Computed values

Calculations on Lu4S4TeSe in C2/m with r2SCAN+rVV10 (remark: doubtful: it includes the strain energy of another functional's geometry) yield an enthalpy of formation of -2.18 eV/atom.
With r2SCANh, we obtain for CaCuTeF in P4/nmm, #129 ((001) in-plane biaxial strain of -0.75%) a computed direct gap Eg,dir of 2.922 eV, a strain energy Es of 0.675 meV atom⁻¹ and an average of the two in-plane principal stresses (tension taken as positive) of -0.775 GPa.
Calculations on Ga2GeTe in I-42d, #122 ((001) in-plane biaxial strain of +2%) with LAK yield a computed E_gap of 0.75 eV.
Calculations on InAl3As2Sb2 in Pm with PBEsol (remark: doubtful) yield a mean electronic dielectric constant ε∞ of 11.93 and an isotropically averaged refractive index n(λ → ∞) of 3.454.
Calculations on La2RhGe in Amm2, #38 with PBEsol yield a Poisson's ratio (Hill) of 0.387, a vL (polycrystal) of 3.533 km/s, a vt (polycrystal) of 1.518 km/s and an elastic Debye temperature θD of 176.3 K.
Calculations on CsMgAgTe2 in Cmme with optPBE-vdW yield an enthalpy of formation of -0.82 eV/atom.
Calculations on Ga2Al3N3P2 in R3m, #160 (pressure: 7.5 GPa) with MS-B86bl yield a cell volume per atom of 13.7 Å³ per atom.
Calculations on BaMg2As2 in I4/mmm with AFQMC yield a cohesive energy of 3.277 eV/atom.
Calculations on MgHfF6 in R-3, #148 with HSE06 yield a conduction-band effective mass of 0.61 m_e.
Calculations on Mg2CaBN3 in P63/mmc (-1.5% biaxial strain in the (0001) plane) with HSE06 yield a min. optical phonon freq. at Γ (imag. as negative) of 49.61 cm⁻¹.
Calculations on IrSnS in P21/c, #14 with r2SCAN yield an enthalpy of formation of -0.53 eV/atom.
Calculations on Sn3GeSi6 in R3m, #160 with PBEsol yield a min. optical phonon freq. at Γ (imag. as negative) of 39.46 cm⁻¹.
Calculations on Mg2NCl (magnesium nitride chloride) in P63/mmc, #194 with DD-RSH-CAM yield a computed direct gap Eg,dir of 4.328 eV.
With PBEsol, we obtain for Y2ZrScP2 in Immm, #71 ((001) in-plane biaxial strain of +1.6%) an electronic density of states near the Fermi level (within about 0.2 eV) of 1.116 states/eV per atom, a strain energy Es of 6.024 meV atom⁻¹ and an average of the two in-plane principal stresses (tension taken as positive) of 2.815 GPa.
Calculations on 2H-chromium disulfide in P63/mmc, #194 with r2SCAN+D3(BJ) yield a min. optical phonon freq. at Γ (imag. as negative) of 26.04 cm⁻¹.
Calculations on Rb2NaAgTiSe4 in C222, #21 (pressure: 4 GPa) with SevenNet-l3i5 (machine-learned potential) yield a cell volume per atom of 27.4 Å³ per atom.
With r2SCAN, we obtain for W3Zn2CdMg6 in Fmmm, #69 a computed E_gap of 0.00 eV.
With CHGNet 0.3.0 (machine-learned potential), we obtain for CuSnF6 in P-1 (-4.5% uniaxial strain along [010], other dimensions held) a strain energy Es of 3.286 meV atom⁻¹ and a σ (uniaxial, tension positive) of -1.695 GPa.
Calculations on AlSBr in C2/m, #12 with HSE06+D3 yield a computed E_gap of 4.40 eV.
With PBEsol+DMFT, we obtain for ZrNi2Ag3 in P6/mmm, #191 a computed E_gap of 0.00 eV.
Calculations on CaO3 in Aea2, #41 with LDA yield a bulk modulus K of 91 GPa.
With HSE12s, we obtain for MoSnO2 in C2/m, #12 a total magnetic moment per atom of 0.00 μB/atom.
Calculations on K3VSe4 in I-43m, #217 with HSE06 yield a computed E_gap of 2.02 eV.
With r2SCAN, we obtain for SiGe5 in P63mc, #186 an enthalpy of formation of 0.02 eV/atom.